Calculated properties

Calculations on KYO$_{2}$ (R$\bar{3}$m, no. 166) with r2SCAN yield a phonon contribution to the Helmholtz free energy (T = 50 K) of 49 meV per atom, a phonon contribution to the Helmholtz free energy (T = 100 K) of 47 meV per atom, a phonon contribution to the Helmholtz free energy (T = 200 K) of 36 meV per atom, a phonon contribution to the Helmholtz free energy (T = 298 K) of 15 meV per atom, a phonon contribution to the Helmholtz free energy (T = 600 K) of -87 meV per atom and a phonon contribution to the Helmholtz free energy (T = 1000 K) of -281 meV per atom.

Calculations on TiTa$_{3}$O$_{6}$ (R$\bar{3}$, no. 148) with r2SCAN+U yield a phonon contribution to the Helmholtz free energy (T = 50 K) of 66 meV per atom, a phonon contribution to the Helmholtz free energy (T = 100 K) of 65 meV per atom, a phonon contribution to the Helmholtz free energy (T = 200 K) of 56 meV per atom, a phonon contribution to the Helmholtz free energy (T = 298 K) of 41 meV per atom, a phonon contribution to the Helmholtz free energy (T = 600 K) of -43 meV per atom and a phonon contribution to the Helmholtz free energy (T = 1000 K) of -210 meV per atom.

With r2SCAN+rVV10, we obtain for K2CoS2 (Ibam) a phonon contribution to the Helmholtz free energy (T = 50 K) of 30 meV per atom, a phonon contribution to the Helmholtz free energy (T = 100 K) of 26 meV per atom, a phonon contribution to the Helmholtz free energy (T = 200 K) of 5 meV per atom, a phonon contribution to the Helmholtz free energy (T = 298 K) of -26 meV per atom, a phonon contribution to the Helmholtz free energy (T = 600 K) of -164 meV per atom and a phonon contribution to the Helmholtz free energy (T = 1000 K) of -407 meV per atom.

With r2SCAN, we obtain for CaGeF6 (R-3) a phonon contribution to the Helmholtz free energy (T = 50 K) of 57 meV per atom, a phonon contribution to the Helmholtz free energy (T = 100 K) of 54 meV per atom, a phonon contribution to the Helmholtz free energy (T = 200 K) of 42 meV per atom, a phonon contribution to the Helmholtz free energy (T = 298 K) of 21 meV per atom, a phonon contribution to the Helmholtz free energy (T = 600 K) of -79 meV per atom and a phonon contribution to the Helmholtz free energy (T = 1000 K) of -269 meV per atom.

Calculations on BaUO$_{2}$(PO$_{4}$)F (P2$_{1}$/c, no. 14) with r2SCAN yield a phonon contribution to the Helmholtz free energy (T = 50 K) of 72 meV per atom, a phonon contribution to the Helmholtz free energy (T = 100 K) of 69 meV per atom, a phonon contribution to the Helmholtz free energy (T = 200 K) of 57 meV per atom, a phonon contribution to the Helmholtz free energy (T = 298 K) of 37 meV per atom, a phonon contribution to the Helmholtz free energy (T = 600 K) of -60 meV per atom and a phonon contribution to the Helmholtz free energy (T = 1000 K) of -242 meV per atom.

Calculations on Dy$_{3}$InN (Pm$\bar{3}$m, no. 221) with r2SCAN yield a phonon contribution to the Helmholtz free energy (T = 50 K) of 30 meV per atom, a phonon contribution to the Helmholtz free energy (T = 100 K) of 25 meV per atom, a phonon contribution to the Helmholtz free energy (T = 200 K) of 3 meV per atom, a phonon contribution to the Helmholtz free energy (T = 298 K) of -30 meV per atom, a phonon contribution to the Helmholtz free energy (T = 600 K) of -174 meV per atom and a phonon contribution to the Helmholtz free energy (T = 1000 K) of -424 meV per atom.

Calculations on CaSc2TiO6 (R3) with r2SCAN yield a phonon contribution to the Helmholtz free energy (T = 50 K) of 67 meV per atom, a phonon contribution to the Helmholtz free energy (T = 100 K) of 67 meV per atom, a phonon contribution to the Helmholtz free energy (T = 200 K) of 60 meV per atom, a phonon contribution to the Helmholtz free energy (T = 298 K) of 46 meV per atom, a phonon contribution to the Helmholtz free energy (T = 600 K) of -34 meV per atom and a phonon contribution to the Helmholtz free energy (T = 1000 K) of -194 meV per atom.

Calculations on Ag$_{3}$PdF$_{7}$ (Cm, no. 8) with r2SCAN yield a phonon contribution to the Helmholtz free energy (T = 50 K) of 40 meV per atom, a phonon contribution to the Helmholtz free energy (T = 100 K) of 35 meV per atom, a phonon contribution to the Helmholtz free energy (T = 200 K) of 16 meV per atom, a phonon contribution to the Helmholtz free energy (T = 298 K) of -14 meV per atom, a phonon contribution to the Helmholtz free energy (T = 600 K) of -144 meV per atom and a phonon contribution to the Helmholtz free energy (T = 1000 K) of -375 meV per atom.

With r2SCAN+rVV10, we obtain for LiClO$_{4}$·3H$_{2}$O (P6$_{3}$mc, no. 186) a phonon contribution to the Helmholtz free energy (T = 50 K) of 176 meV per atom, a phonon contribution to the Helmholtz free energy (T = 100 K) of 174 meV per atom, a phonon contribution to the Helmholtz free energy (T = 200 K) of 167 meV per atom, a phonon contribution to the Helmholtz free energy (T = 298 K) of 154 meV per atom, a phonon contribution to the Helmholtz free energy (T = 600 K) of 88 meV per atom and a phonon contribution to the Helmholtz free energy (T = 1000 K) of -43 meV per atom.

With r2SCAN, we obtain for GaHf3N2 (P63/mmc) a phonon contribution to the Helmholtz free energy (T = 50 K) of 48 meV per atom, a phonon contribution to the Helmholtz free energy (T = 100 K) of 46 meV per atom, a phonon contribution to the Helmholtz free energy (T = 200 K) of 31 meV per atom, a phonon contribution to the Helmholtz free energy (T = 298 K) of 7 meV per atom, a phonon contribution to the Helmholtz free energy (T = 600 K) of -105 meV per atom and a phonon contribution to the Helmholtz free energy (T = 1000 K) of -311 meV per atom.

With r2SCAN, we obtain for NaBaSc(BO$_{3}$)$_{2}$ (R$\bar{3}$, no. 148) a phonon contribution to the Helmholtz free energy (T = 50 K) of 86 meV per atom, a phonon contribution to the Helmholtz free energy (T = 100 K) of 84 meV per atom, a phonon contribution to the Helmholtz free energy (T = 200 K) of 74 meV per atom, a phonon contribution to the Helmholtz free energy (T = 298 K) of 57 meV per atom, a phonon contribution to the Helmholtz free energy (T = 600 K) of -28 meV per atom and a phonon contribution to the Helmholtz free energy (T = 1000 K) of -192 meV per atom.

Calculations on FeSeS (Pmn2$_{1}$, no. 31) with r2SCAN yield a phonon contribution to the Helmholtz free energy (T = 50 K) of 50 meV per atom, a phonon contribution to the Helmholtz free energy (T = 100 K) of 49 meV per atom, a phonon contribution to the Helmholtz free energy (T = 200 K) of 39 meV per atom, a phonon contribution to the Helmholtz free energy (T = 298 K) of 21 meV per atom, a phonon contribution to the Helmholtz free energy (T = 600 K) of -75 meV per atom and a phonon contribution to the Helmholtz free energy (T = 1000 K) of -260 meV per atom.

Calculations on Sm2SnS5 (Pbam) with r2SCAN yield a phonon contribution to the Helmholtz free energy (T = 50 K) of 35 meV per atom, a phonon contribution to the Helmholtz free energy (T = 100 K) of 32 meV per atom, a phonon contribution to the Helmholtz free energy (T = 200 K) of 15 meV per atom, a phonon contribution to the Helmholtz free energy (T = 298 K) of -12 meV per atom, a phonon contribution to the Helmholtz free energy (T = 600 K) of -138 meV per atom and a phonon contribution to the Helmholtz free energy (T = 1000 K) of -364 meV per atom.

Calculations on Ho$_{6}$Zn$_{23}$ (Fm$\bar{3}$m, no. 225) with r2SCAN yield a phonon contribution to the Helmholtz free energy (T = 50 K) of 24 meV per atom, a phonon contribution to the Helmholtz free energy (T = 100 K) of 19 meV per atom, a phonon contribution to the Helmholtz free energy (T = 200 K) of -4 meV per atom, a phonon contribution to the Helmholtz free energy (T = 298 K) of -38 meV per atom, a phonon contribution to the Helmholtz free energy (T = 600 K) of -188 meV per atom and a phonon contribution to the Helmholtz free energy (T = 1000 K) of -446 meV per atom.

With r2SCAN, we obtain for Ti$_{4}$GaC$_{3}$ MAX phase a phonon contribution to the Helmholtz free energy (T = 50 K) of 73 meV per atom, a phonon contribution to the Helmholtz free energy (T = 100 K) of 72 meV per atom, a phonon contribution to the Helmholtz free energy (T = 200 K) of 65 meV per atom, a phonon contribution to the Helmholtz free energy (T = 298 K) of 51 meV per atom, a phonon contribution to the Helmholtz free energy (T = 600 K) of -26 meV per atom and a phonon contribution to the Helmholtz free energy (T = 1000 K) of -183 meV per atom.

Calculations on AlP (P4$_{2}$/mnm, no. 136) with r2SCAN yield a phonon contribution to the Helmholtz free energy (T = 50 K) of 56 meV per atom, a phonon contribution to the Helmholtz free energy (T = 100 K) of 55 meV per atom, a phonon contribution to the Helmholtz free energy (T = 200 K) of 45 meV per atom, a phonon contribution to the Helmholtz free energy (T = 298 K) of 27 meV per atom, a phonon contribution to the Helmholtz free energy (T = 600 K) of -66 meV per atom and a phonon contribution to the Helmholtz free energy (T = 1000 K) of -246 meV per atom.

With r2SCAN, we obtain for La3ScO6 (Cmc21) a phonon contribution to the Helmholtz free energy (T = 50 K) of 53 meV per atom, a phonon contribution to the Helmholtz free energy (T = 100 K) of 51 meV per atom, a phonon contribution to the Helmholtz free energy (T = 200 K) of 39 meV per atom, a phonon contribution to the Helmholtz free energy (T = 298 K) of 18 meV per atom, a phonon contribution to the Helmholtz free energy (T = 600 K) of -83 meV per atom and a phonon contribution to the Helmholtz free energy (T = 1000 K) of -275 meV per atom.

Calculations on SrNiC$_{2}$ (Amm2, no. 38) with r2SCAN yield a phonon contribution to the Helmholtz free energy (T = 50 K) of 72 meV per atom, a phonon contribution to the Helmholtz free energy (T = 100 K) of 71 meV per atom, a phonon contribution to the Helmholtz free energy (T = 200 K) of 60 meV per atom, a phonon contribution to the Helmholtz free energy (T = 298 K) of 42 meV per atom, a phonon contribution to the Helmholtz free energy (T = 600 K) of -50 meV per atom and a phonon contribution to the Helmholtz free energy (T = 1000 K) of -225 meV per atom.

Calculations on AgZn$_{2}$InS$_{4}$ (I$\bar{4}$2m, no. 121) with r2SCAN yield a phonon contribution to the Helmholtz free energy (T = 50 K) of 35 meV per atom, a phonon contribution to the Helmholtz free energy (T = 100 K) of 30 meV per atom, a phonon contribution to the Helmholtz free energy (T = 200 K) of 11 meV per atom, a phonon contribution to the Helmholtz free energy (T = 298 K) of -19 meV per atom, a phonon contribution to the Helmholtz free energy (T = 600 K) of -152 meV per atom and a phonon contribution to the Helmholtz free energy (T = 1000 K) of -387 meV per atom.

With r2SCAN+rVV10, we obtain for ThHTeI (R3m) a phonon contribution to the Helmholtz free energy (T = 50 K) of 54 meV per atom, a phonon contribution to the Helmholtz free energy (T = 100 K) of 49 meV per atom, a phonon contribution to the Helmholtz free energy (T = 200 K) of 26 meV per atom, a phonon contribution to the Helmholtz free energy (T = 298 K) of -5 meV per atom, a phonon contribution to the Helmholtz free energy (T = 600 K) of -138 meV per atom and a phonon contribution to the Helmholtz free energy (T = 1000 K) of -370 meV per atom.

Calculations on NiPd3S4 (P42/m) with r2SCAN yield a phonon contribution to the Helmholtz free energy (T = 50 K) of 45 meV per atom, a phonon contribution to the Helmholtz free energy (T = 100 K) of 43 meV per atom, a phonon contribution to the Helmholtz free energy (T = 200 K) of 30 meV per atom, a phonon contribution to the Helmholtz free energy (T = 298 K) of 7 meV per atom, a phonon contribution to the Helmholtz free energy (T = 600 K) of -102 meV per atom and a phonon contribution to the Helmholtz free energy (T = 1000 K) of -305 meV per atom.

Calculations on AgSbO$_{3}$ (C2/m, no. 12) with r2SCAN yield a phonon contribution to the Helmholtz free energy (T = 50 K) of 62 meV per atom, a phonon contribution to the Helmholtz free energy (T = 100 K) of 59 meV per atom, a phonon contribution to the Helmholtz free energy (T = 200 K) of 46 meV per atom, a phonon contribution to the Helmholtz free energy (T = 298 K) of 26 meV per atom, a phonon contribution to the Helmholtz free energy (T = 600 K) of -73 meV per atom and a phonon contribution to the Helmholtz free energy (T = 1000 K) of -260 meV per atom.

With r2SCAN+rVV10, we obtain for CsCoScSe$_{3}$ (Cmcm, no. 63) a phonon contribution to the Helmholtz free energy (T = 50 K) of 25 meV per atom, a phonon contribution to the Helmholtz free energy (T = 100 K) of 20 meV per atom, a phonon contribution to the Helmholtz free energy (T = 200 K) of -4 meV per atom, a phonon contribution to the Helmholtz free energy (T = 298 K) of -40 meV per atom, a phonon contribution to the Helmholtz free energy (T = 600 K) of -191 meV per atom and a phonon contribution to the Helmholtz free energy (T = 1000 K) of -451 meV per atom.

With r2SCAN+U+rVV10, we obtain for NiS$_{2}$O$_{6}$F$_{2}$ (P$\bar{3}$, no. 147) a phonon contribution to the Helmholtz free energy (T = 50 K) of 94 meV per atom, a phonon contribution to the Helmholtz free energy (T = 100 K) of 92 meV per atom, a phonon contribution to the Helmholtz free energy (T = 200 K) of 83 meV per atom, a phonon contribution to the Helmholtz free energy (T = 298 K) of 68 meV per atom, a phonon contribution to the Helmholtz free energy (T = 600 K) of -11 meV per atom and a phonon contribution to the Helmholtz free energy (T = 1000 K) of -165 meV per atom.

With r2SCAN, we obtain for CaMgSn (Pnma, no. 62) a phonon contribution to the Helmholtz free energy (T = 50 K) of 28 meV per atom, a phonon contribution to the Helmholtz free energy (T = 100 K) of 23 meV per atom, a phonon contribution to the Helmholtz free energy (T = 200 K) of 3 meV per atom, a phonon contribution to the Helmholtz free energy (T = 298 K) of -29 meV per atom, a phonon contribution to the Helmholtz free energy (T = 600 K) of -170 meV per atom and a phonon contribution to the Helmholtz free energy (T = 1000 K) of -416 meV per atom.

With r2SCAN, we obtain for Mg$_{2}$GaTaN$_{4}$ (Pmn2$_{1}$, no. 31) a phonon contribution to the Helmholtz free energy (T = 50 K) of 76 meV per atom, a phonon contribution to the Helmholtz free energy (T = 100 K) of 75 meV per atom, a phonon contribution to the Helmholtz free energy (T = 200 K) of 68 meV per atom, a phonon contribution to the Helmholtz free energy (T = 298 K) of 55 meV per atom, a phonon contribution to the Helmholtz free energy (T = 600 K) of -21 meV per atom and a phonon contribution to the Helmholtz free energy (T = 1000 K) of -175 meV per atom.

With r2SCAN, we obtain for K$_{2}$SO$_{4}$ (Pnma, no. 62) a phonon contribution to the Helmholtz free energy (T = 50 K) of 75 meV per atom, a phonon contribution to the Helmholtz free energy (T = 100 K) of 72 meV per atom, a phonon contribution to the Helmholtz free energy (T = 200 K) of 58 meV per atom, a phonon contribution to the Helmholtz free energy (T = 298 K) of 36 meV per atom, a phonon contribution to the Helmholtz free energy (T = 600 K) of -66 meV per atom and a phonon contribution to the Helmholtz free energy (T = 1000 K) of -253 meV per atom.

With r2SCAN, we obtain for AlSnSbO$_{6}$ (P$\bar{3}$1c, no. 163) a phonon contribution to the Helmholtz free energy (T = 50 K) of 80 meV per atom, a phonon contribution to the Helmholtz free energy (T = 100 K) of 80 meV per atom, a phonon contribution to the Helmholtz free energy (T = 200 K) of 74 meV per atom, a phonon contribution to the Helmholtz free energy (T = 298 K) of 63 meV per atom, a phonon contribution to the Helmholtz free energy (T = 600 K) of -6 meV per atom and a phonon contribution to the Helmholtz free energy (T = 1000 K) of -151 meV per atom.

With r2SCAN+U, we obtain for TiBO$_{3}$ (C2/c, no. 15) a phonon contribution to the Helmholtz free energy (T = 50 K) of 101 meV per atom, a phonon contribution to the Helmholtz free energy (T = 100 K) of 100 meV per atom, a phonon contribution to the Helmholtz free energy (T = 200 K) of 95 meV per atom, a phonon contribution to the Helmholtz free energy (T = 298 K) of 85 meV per atom, a phonon contribution to the Helmholtz free energy (T = 600 K) of 24 meV per atom and a phonon contribution to the Helmholtz free energy (T = 1000 K) of -108 meV per atom.

With r2SCAN+U, we obtain for Mn$_{4}$Nb$_{2}$O$_{9}$ (P$\bar{3}$c1, no. 165) a phonon contribution to the Helmholtz free energy (T = 50 K) of 61 meV per atom, a phonon contribution to the Helmholtz free energy (T = 100 K) of 60 meV per atom, a phonon contribution to the Helmholtz free energy (T = 200 K) of 50 meV per atom, a phonon contribution to the Helmholtz free energy (T = 298 K) of 33 meV per atom, a phonon contribution to the Helmholtz free energy (T = 600 K) of -57 meV per atom and a phonon contribution to the Helmholtz free energy (T = 1000 K) of -233 meV per atom.

Calculations on SrZnCoF$_{6}$ (P$\bar{3}$1c, no. 163) with r2SCAN+U yield a phonon contribution to the Helmholtz free energy (T = 50 K) of 44 meV per atom, a phonon contribution to the Helmholtz free energy (T = 100 K) of 42 meV per atom, a phonon contribution to the Helmholtz free energy (T = 200 K) of 28 meV per atom, a phonon contribution to the Helmholtz free energy (T = 298 K) of 4 meV per atom, a phonon contribution to the Helmholtz free energy (T = 600 K) of -108 meV per atom and a phonon contribution to the Helmholtz free energy (T = 1000 K) of -315 meV per atom.

With r2SCAN+U, we obtain for LiFeSe$_{4}$O$_{10}$ (Pnc2, no. 30) a phonon contribution to the Helmholtz free energy (T = 50 K) of 66 meV per atom, a phonon contribution to the Helmholtz free energy (T = 100 K) of 64 meV per atom, a phonon contribution to the Helmholtz free energy (T = 200 K) of 53 meV per atom, a phonon contribution to the Helmholtz free energy (T = 298 K) of 35 meV per atom, a phonon contribution to the Helmholtz free energy (T = 600 K) of -57 meV per atom and a phonon contribution to the Helmholtz free energy (T = 1000 K) of -234 meV per atom.